Simulation summary

* Ca-doped BaTiO₃ perovskite (1 Ca replacing Ba per 8 f.u.), stress-free, space group Cm, pseudocubic axes a ≤ b ≤ c: DFT (LDA) (remark: not checked against measurements; functionals give different space groups; the cell is polar, so this may be a frozen ferroelectric's response; includes local shifts around the defects) ionic polarization calculated from formal charges 20.5 μC/cm²
* Al(CH₃CH(CH₂)CH₃)F* → AlF* + CH₃CH(CH₂)CH₃* on the Al/Ir-terminated IrAl(110) surface: harmonic transition-state theory on rev-vdW-DF2 (remark: this method missed its lab check on barriers) log₁₀ of the forward rate constant k_f (s⁻¹) at 200 °C 5.9, log₁₀ of the forward rate constant k_f (s⁻¹) at 300 °C 7.0, log₁₀ of the forward rate constant k_f (s⁻¹) at 400 °C 7.8, log10 of the reverse rate constant in s⁻¹ at 300 °C, per site at unit coverages 6.1
* amorphous InGaZnO4 of low density (5.24 g/cm³), O atom (bonded to 2 In and 1 Ga at 1.82 to 2.09 Å), defect-free, quenched sample 8: HSE06 on r²SCAN geometries (remark: such values missed their lab check; a learned potential made the glass) ¹⁷O QCC (C_Q) 5.99 MHz
* reaction Ti(CH3)Cp2* → TiCp2* + CH3* on Si-terminated C54-TiSi2(111): r²SCAN+rVV10//rev-vdW-DF2 (remark: the same calculation in rev-vdW-DF2 missed its lab check; no saddle, as the path falls straight to the products) peak energy of the proposed reaction pathway with respect to the adsorbed reactant 0.26 eV
* monoclinic ZrO₂ (P2₁/c, No. 14), complex of the fluorine interstitial and the hydrogen interstitial (Fᵢ–Hᵢ), in its lowest form at each charge: DFT-HSE06 (remark: not checked against measurements) ε(+/0) − E_v 0.97 eV, pressure dependence of the (+1/0) level above E_V, d(E_T − E_V)/dP 13 meV/GPa, pressure coefficient of E_C − ε(+1/0) -17 meV/GPa
* h-BN (P63/mmc), interstitial Si: r²SCAN+rVV10 with HSE06 band edges (remark: a lower state may be missing) highest stable charge q 2 e
* amorphous In-Ga-Zn oxide (In:Ga:Zn = 1:1:4), Zn atom (bonded to 4 O; 2.62 Å from the defect) at interstitial H (charge -1; as H on metal; nearest metals In at 1.8 Å, Ga at 2.4 Å, Zn at 2.6 Å, Zn at 2.7 Å and Ga at 3.3 Å): DFT-r2SCAN (remark: such values missed their lab check; a learned potential made the glass; usually not the lowest form at this charge) C_Q(⁶⁷Zn) 17.1 MHz, asymmetry parameter of the nuclear quadrupole interaction 0.29
* zinc-blende AlP, ruthenium interstitial (Ruᵢ): r²SCAN with HSE06 band edges (remark: a lower state may be missing; less sure for a partly filled d or f shell; a charge may not be stable) ε(0/2-) − E_v 2.10 eV, E_c − ε(0/2-) 0.18 eV
* β-Si₃N₄, complex of a carbon substitutional on silicon and the hydrogen interstitial (C_Si–Hᵢ), charge -3, C1 symmetry, local vibrational mode: the 2nd highest of 3 found about its light atoms, a bend or wag of H across its bond to C: PBEsol at r²SCAN's lattice (remark: further local modes may be missing) harmonic frequency 1355 cm^-1
* EtCOOH adsorbed on bare β-Mo2N(001), coverage 0.69 per nm², intact: rev-vdW-DF2 (remark: the surface is metastable, as it has a lower form) shortest adsorbate–surface O–Mo distance 2.03 Å
* Ti in place of one Si atom 6.1 Å below the Si-terminated CoSi2(111) surface: rev-vdW-DF2 (remark: this method missed its lab check on pure metals; the thin clean slab is slightly more stable with its upper planes slid) formation energy of substitutional Ti on the Si site (referenced to the elemental solids) -0.24 eV
* a-InGaZnO (In:Ga:Zn = 4:2:3), In atom (bonded to 5 O; 3.81 Å from the defect) at an O vacancy (charge 0; the missing O was bonded to 3 In and 1 Zn; nearest metals In at 1.8 Å, Zn at 1.8 Å, In at 2.5 Å, In at 3.1 Å and Zn at 3.6 Å): HSE06 on r²SCAN geometries (remark: such values missed their lab check, which had only other elements; a learned potential made the glass) ¹¹⁵In NQCC (C_Q) 285 MHz
* (101̄4)-oriented CoCl₂ surface, reaction Co* + 2 Cl* + NH3(g) → Co vacancy + CoCl2(NH3)(g) at a top Co atom (originally bonded to 5 Cl), 1.49 nm² cell: ωB97M-V//r²SCAN+rVV10 (remark: not checked against measurements) overall reaction energy per atom removed 1.94 eV
* nitrogen occupying one sulfur site in a single layer of 2H-WS₂ in vacuum with both in-plane lattice constants expanded by 4%: DFT-HSE06 (remark: such sites, shapes and spins missed their lab check) total spin moment, charge state -1 0.0 μB, nearest-neighbour N–W distance in charge state -1 2.03 Å, q_Bader(N), charge state -1 -1.32 e
* gaseous [Rh(CO)4]2: PBE0-D3(BJ) μ 0.00 D, HOMO energy, E_HOMO -6.53 eV, theoretical HOMO-LUMO separation 4.27 eV, E_ZPVE 172.0 kJ mol⁻¹, standard molar entropy at 298 K 634 J/(mol K), strongest IR band position (harmonic) 2138 cm^-1
* surface reaction CF₃C(O)₂CC(CF₃)O_ads → CF₃C(O)CC(CF₃)O_ads + O_ads on single-crystal Rh(211): optB88-vdW//rev-vdW-DF2 (remark: the same calculation in rev-vdW-DF2 missed its lab check) activation barrier relative to the adsorbed reactant 0.40 eV